VNiPt in Ama2, (010) surface; DFT (r2SCAN); specific surface energy: 2.11 J/m2
hexagonal Mg2 Pt1 Si1 (0001) surface in P63/mmc; RPBE; hydrogen adsorption energy calculated with the RPBE functional: -0.39 eV; DFT-RPBE CO adsorption energy: -0.84 eV; DFT-RPBE adsorption energy of atomic hydrogen minus that of CO: 0.44 eV